DFT results

* monoclinic Y$_{3}$Co$_{2}$Sn$_{3}$ in C2/m: MACE-MPA-0 (machine-learned potential) average volume per atom 22.4 Å³ per atom